First-principles data

- ZrNi3 in P63/mmc: DFT (PBE) density ρ 8.42 g/cc, E_hull (compound itself excluded from the hull) -34 meV atom⁻¹, crystal binding energy relative to isolated atoms 5.60 eV/atom, DOS(E_F) 0.20 per eV per atom
- PtHg2F6 in I4/mmm, No. 139: HSE06 hybrid DFT net magnetization 0.0 μB/atom